r²SCAN+DMFT on the frontier bands at 600 K, paramagnetic gives vanadium dioxide in Pca21, orthorhombic (bands: r2scan, kelvin: 600) a single-axis long-lived local moment of the paramagnetic phase with the frontier bands treated in DMFT of 1 Bohr magnetons. r²SCAN+DMFT on the frontier bands at 600 K, paramagnetic predicts that vanadium triiodide in P-1, triclinic (bands: r2scan, kelvin: 600) has a single-axis long-lived local moment of the paramagnetic phase with the frontier bands treated in DMFT of 2 Bohr magnetons.